First-principles data

crystal; symmetry; method; result
Cu2CdSiSe4; Pmn21; PBEsol; "density 5.53 g/cm³; energy above competing phases -2 meV/atom"
SSeTi; P21/m; r²SCAN+D4; formation energy -1.41 eV per atom